Calculated properties

A Ga atom (bonded to 4 O; 3.67 Å from the defect) at interstitial H (charge -1; as a hydroxyl; nearest metals Ga at 2.4 Å, Ga at 2.7 Å, In at 2.7 Å, Ga at 2.8 Å and In at 3.2 Å) in amorphous In-Ga-O with In:Ga = 1:5 was studied in r2SCAN meta-GGA (remark: not checked against measurements; a learned potential made the glass; it may ionize in a larger cell; metals trap two of the electrons, and in HSE06 such forms are almost never as stable as charge +1; without the cell's charged background, about 0.2 eV higher per unit of positive charge; with the core hole its sign may differ), where its initial-state Ga 1s core-level shift (CLS) from the mean Ga binding energy in the defect-free film equals 0.00 eV and its Ga 1s BE shift (initial state only, same atom, defective minus pristine) equals -0.25 eV. isolated Re atom on substrate-free 1H-MoTe2 single layer with a through-thickness Te divacancy, one Te atom missing from each face at the same lateral site was studied in r2SCAN+rVV10 (remark: this method missed its lab check), where its E_b at the lowest-energy site, relative to the free atom (positive = bound) equals 5.74 eV, its formation energy at the most stable site, referenced to bulk Re equals 2.22 eV and its energy at the most stable site relative to an adatom on the pristine sheet equals -4.26 eV. the attack of H3PO4(aq) that breaks the Si–N bond of Si(OH)3-NHSiH3 (a cluster representing silicon nitride) (4 additional explicit water molecules, 1 M etchant, associative mechanism) was studied in B3LYP-D4/C-PCM (remark: this method missed its lab check; ωB97M-V's Si-N barriers are far below those from measured etch rates), where its ΔG(lower → upper point) at T = 25 °C using the barrier-determining pair from ωB97M-V equals 36.3 kJ mol⁻¹. CH2N(CH)CH2* dissociation into CH2NCH2* and CH* on Pt(111) was studied in harmonic transition-state theory on RPBE//rev-vdW-DF2, where its log10 of the forward rate constant in s⁻¹ at 200 °C equals 6.3, its log10 of the forward rate constant in s⁻¹ at 300 °C equals 7.6, its log10 of the forward rate constant in s⁻¹ at 400 °C equals 8.6 and its log10(k_rev/s⁻¹) at 300 °C, per site at unit coverages equals -0.3. Within r2SCAN+rVV10, the reaction GaH(g) + H* → GaH2* (insertion in a surface bond) at a surface N atom on InN(000-1) with adsorbed H (3/4 ML H, 1.30 nm² supercell) is found to have a zero-point correction to E_a from the adsorbed state of -0.15 eV, a ΔE_ZPE of the TS with respect to the separated reactants of -0.10 eV, a ΔE_ZPE of adsorption, prior to reaction of 0.05 eV and a ΔE_ZPE of the product state, referenced to the separated reactants of 0.00 eV. Within HISS, an unsaturated bond on a Ga atom bonded to three N atoms, close to the interface of SiO2 on the polar faces of Al0.25Ga0.75N (0.6 Å into the Al0.25Ga0.75N from interface 1, the metal face, (0001), of Al0.25Ga0.75N against SiO2, total charge 0, reaction: among the atoms of Ga-H + HF, a step that breaks Ga-H and F-H and forms Al-F and H-H) (remark: one path at one site in one model; a more direct path may be much lower; an end point may not be fully relaxed; the path dips below its start; not checked against measurements) is found to have an activation barrier in the forward direction of 0.07 eV. Within r2SCAN+rVV10, monoclinic P21/c HfO2 co-doped with Y (6.25%) and P (6.25%) on the cation sublattice (0 GPa, Hf28Y2P2O64 quasirandom supercell, single configuration) (remark: not checked against measurements) is found to have a tr(ε_∞)/3 of 4.39. Within LAK on r2SCAN geometries, BAs (F-43m) with C on 6.25% of the B sites (2.3×10²¹ cm⁻³) (periodic array of neutral dopants, at the undoped r2SCAN lattice, no spin-orbit coupling) (remark: not checked against measurements; the band is ill-defined at some k-points; the mass is rough, as the band is strongly mixed) is found to have a relative band velocity at E_F (doped/undoped, with the dopant-array band-folding correction) of 0.89. Within rev-vdW-DF2, Ag in place of one Si atom 5.4 Å below the Sc-terminated ScSi(010) surface (axes c < a < b) (remark: this method missed its lab check on pure metals) is found to have an energy to replace one silicon atom with silver using the elemental solids as reservoirs of 1.78 eV. a Ga dangling bond (back-bonds to two As and one O) near Al2O3 on In0.5Ga0.5As(001) with a cation-terminated surface (0.5 Å into the In0.5Ga0.5As from interface 1, the upper cation-terminated (001) face of In0.5Ga0.5As against Al2O3, total charge 0, reaction: Ga-H → bare Ga + H on a nearby anion) was studied in r2SCAN + transition-state theory with a kT/h prefactor (remark: one path at one site in one model; not checked against measurements), where its log10 k_f (k_f in s⁻¹, ZPE-corrected) at 125 °C equals -1.8 and its log10 k_f (k_f in s⁻¹, ZPE-corrected) at 400 °C equals 4.5. The band of the symmetric N-C stretch of CH3 bonded to N (one mode per cell) at the reacting site after the step SiMe3(NMe2) → SiMe3* + NMe2* on ruthenium(0001) carrying a quarter monolayer of oxygen in hcp hollows, (2×2) (slab model with a cell area of 1.0 nm²) was studied in DFT (PBEsol) (remark: the product may have lower forms), where its average length of the bonds undergoing the stretching vibration equals 1.459 angstrom. Within DD-PBE0 on HSE06 geometries, a hafnium substitutional on aluminum paired with a fluorine substitutional on oxygen in θ-aluminium oxide (charge -1, spin 1/2, on the O site with 3 Al at a mean 1.83 Å and the Al site with 6 O at a mean 1.93 Å, about C1 symmetry, nucleus: O with 3 Al at 1.79 to 2.03 Å and 1 Hf at 2.19 Å, 2.19 Å from the atom with the most spin) is found to have a ¹⁷O A_iso of -17.3 MHz, an anisotropic ¹⁷O hyperfine coupling constant b (A∥ = a + 2b) of -6.79 MHz, a nuclear quadrupole coupling constant of ¹⁷O of 1.99 MHz and a site spin magnetisation (Voronoi-cell integration) of 0.057 electrons. SiFI* on Si/Ti-terminated Ti5Si3(0001) was studied in optB88-vdW//rev-vdW-DF2 (remark: the same calculation in rev-vdW-DF2 missed its lab check; the program warned about an electronic state), where its E_f (vs. HF(g), SiH4(g), HI(g), H2(g)) equals -3.90 eV. Within r2SCAN+rVV10, wurtzite ZnO with In on 12.5% of the cation sites and compensating vacancies on 6.25% of the cation sites (stress-free, one quasi-random Zn39In6O48 cell) is found to have a mean q_B(In) of 1.86 e. C on N's site next to Ti on Al's site in wurtzite AlN (P63mc) (charge +1, spin 1/2, about C3v symmetry, nucleus: Al with 4 N at 1.89 to 1.90 Å, 2.97 Å from the atom with the most spin) was studied in r2SCAN on HSE06 geometries, where its e²qQ/h of ²⁷Al equals 1.48 MHz and its site spin magnetisation (Voronoi-cell integration) equals -0.003 electrons. An In atom (bonded to 5 O; 3.23 Å from the defect) at an O vacancy holding two H (charge 0; as two H on metals; the missing O was bonded to 1 In and 2 Zn; nearest metals Zn at 2.0 Å, In at 2.0 Å, Zn at 2.3 Å, In at 3.2 Å and Ga at 3.5 Å) in amorphous In-Ga-Zn-O (In:Ga:Zn = 3:1:2) was studied in HSE06 on r2SCAN geometries (remark: such values missed their lab check, which had only other elements; a learned potential made the glass), where its ¹¹⁵In quadrupolar coupling constant C_Q equals -178 MHz. Within HSE06 on r2SCAN geometries, a Zn atom (bonded to 4 O at 1.95 to 2.03 Å) in amorphous In-Zn-O with In:Zn = 1:3 (no defects, quench #5) (remark: such values missed their lab check; a learned potential made the glass; the sign means little, as η is near 1) is found to have a ⁶⁷Zn quadrupole coupling C_Q (eQV_zz/h) of -13.8 MHz. the aqueous oxidation of the Si-Si bond of SiH2-SiH2 in the ring SiH2(SiH2)5 (a cluster model of amorphous silicon) by peracetic acid (3 further explicit waters, etchant at 1 mol/L, one-step oxidation) was studied in ωB97M-V/SMD//B3LYP-D4 (remark: this method missed its lab check), where its gas-phase electronic component of the free-energy barrier at 25 °C equals 114.3 kJ mol⁻¹, its solvation part of ΔG_act (continuum model, T = 25 °C) equals -48.1 kJ mol⁻¹, its ΔZPE term of the free-energy barrier ΔG‡ at 25 °C equals -2.5 kJ mol⁻¹, its thermal enthalpy term ΔH‡_therm of the Gibbs energy of activation at 25 °C equals 0.3 kJ mol⁻¹ and its entropic contribution (−TΔS‡) to the Gibbs free energy of activation at 25 °C equals 53.4 kJ mol⁻¹. Within r2SCAN+rVV10, one Kr atom in amorphous HfAl2O5 (at one cell's lowest site, centred 2.09 Å from the nearest atom of the undisturbed glass, closest contact Kr to O 2.62 Å, at rest) (remark: a learned potential made the glass; bonds of the glass change) is found to have a harmonic vibrational frequency of the guest's highest mode with the glass atoms frozen of 200 1/cm, a 2nd highest harmonic vibrational wavenumber of the guest in the rigid glass of 170 1/cm and a rigid-host harmonic frequency ω of guest mode 3 (in descending order of frequency) of 140 1/cm. the gas-phase reaction of HfCl4 with CH3CH(CH3)OH to form Hf(CH3CH(CH3)O)Cl3 by proton transfer and HCl elimination was studied in transition-state theory with Eckart tunneling on PBE0-D3(BJ)//ωB97X-D3(BJ) (remark: the same calculation in ωB97M-V missed its lab check on rates), where its log10 of the high-pressure-limit rate constant (cm³ molecule⁻¹ s⁻¹) at 100 °C equals -13.6, its log10 of the high-pressure-limit rate constant (cm³ molecule⁻¹ s⁻¹) at 200 °C equals -13.8, its log10 of the high-pressure-limit rate constant (cm³ molecule⁻¹ s⁻¹) at 300 °C equals -14.0 and its log10 of the high-pressure-limit rate constant (cm³ molecule⁻¹ s⁻¹) at 400 °C equals -14.0. Within LC-ωPBE-D3(BJ)/SMD//B3LYP-D4, the aqueous cleavage of the Hf-O bond of Hf(OH)3-OY(OH)2(H2O) (a cluster model of doped or mixed HfO2) by F⁻ (microsolvated by 3 extra waters, 1 mol/L etchant, metal binds the entering ligand first) (remark: this method missed its lab check; includes the metal's uptake of water; the metal may hold too few waters; forms with a further bridge, which can be much lower, were left out) is found to have a free energy of the pre-reaction complex with respect to the isolated reactants at 25 °C of -80.0 kJ mol⁻¹, a ΔG of TS1 for Hf-F bond formation at 25 °C with respect to the separate reactants of -43.0 kJ mol⁻¹, a Gibbs free energy change from the separated reactants to the bond-intact intermediate bearing a new non-water ligand on the metal center at 25 °C of -101.3 kJ mol⁻¹, a ΔG(isolated reactants → transition state 2) for cleavage of the Hf–O bond at 25 °C of -50.9 kJ mol⁻¹ and a ΔG(separated reactants → product complex) at 25 °C of -81.8 kJ mol⁻¹. Within r2SCAN ΔSCF on r2SCAN+rVV10 geometries, an O atom (bonded to C; one of 3 alike) of intact adsorbed dicobalt hexacarbonyl tert-butylacetylene on HfO2(-111) (monoclinic, clean surface) (θ = 0.76 nm⁻²) (remark: its lab check passed, but had no case like this; at best metastable, as a reacted form is lower; less sure, as electrons probably drifted into a level that the hole pulls down) is found to have an O 1s binding energy (referenced to the vacuum level of the adsorbate-free surface, calibrated to one measured line) of 538.25 eV, an O 1s core-level shift with respect to the substrate line of 2.77 eV and a relaxation contribution to the O 1s chemical shift with respect to the substrate peak of 0.58 eV. An O atom (bonded to 4 In; 3.15 Å from the defect) at an O vacancy (charge 0; the missing O was bonded to 2 In and 1 Ga; nearest metals In at 1.7 Å, Ga at 1.8 Å, In at 2.6 Å, Zn at 3.7 Å and Ga at 3.8 Å) in amorphous In-Ga-Zn-O (In:Ga:Zn = 10:1:1) was studied in r2SCAN meta-GGA (remark: not checked against measurements; a learned potential made the glass; with the core hole its sign may differ), where its initial-state O 1s core-level shift (CLS) from the mean O binding energy in the defect-free film equals 0.24 eV and its O 1s BE shift (initial state only, same atom, defective minus pristine) equals -0.10 eV. Within r2SCAN+rVV10, a single W adatom on Ir(111) under 1.5% of biaxial compression (remark: this method missed its lab check on metal adatoms) is found to have a ΔE_ads from the free atom (negative = exothermic) of -6.413 eV.